| Compound | Symmetry | Case | Functional | Unit-cell edge length a [angstrom] | Unit-cell parameter c [angstrom] | Average nearest-neighbor distance at the 3-coordinate dopant site [angstrom] | Relative change in volume per atom [%] |
|---|---|---|---|---|---|---|---|
| TaMo3S6Se2 | P-6m2, No. 187 | P_S defect (site 3 of 3), sublattice concentration 1/18 | r2SCAN+D3(BJ) | 3.245 | 24.74 | 2.420 | -0.403 |